Computed values

Q: What does rev-vdW-DF2 give for the band of the umbrella of CH3 bonded to C (2 modes per cell) at the reacting site after the step ZnEt* → Zn* + Et* (earlier: ZnEt2 dissociates at its bond to Et) on uncovered (111) face of iridium (cell area 1.0 nm²) (remark: not checked against measurements; the product may have lower forms)?
A: The infrared intensity (per cell, field normal to the surface) is 0.2 km/mol.